Task: estimate the the learned potential PET-MAD, at its own relaxed structure and not DFT's result for rhombohedral RbPd₂Te₃ (R3̄m).
Answer: volume V from ML-potential-only geometry optimization 31.18 Å3/atom, MLIP formation energy of the MLIP-relaxed structure -0.647 eV atom⁻¹ and energy above hull after MLIP-only relaxation -11 meV/atom